Simulation summary

Q: What does rev-vdW-DF2//r2SCAN+rVV10 give for the reaction [C6H6N]* + Si2Cl6 → Cl* + [C6H6N]Si(SiCl3)Cl2 at a full inhibitor layer of aniline (bound by aniline → C6H6N* + ½ H2; 4.5 per nm²) on TiN (100), bare (surface cell area 1.78 nm²) (remark: not checked against measurements; other bonds change too)?
A: The reaction energy (from the separated reactants to the separated products) is 0.22 eV.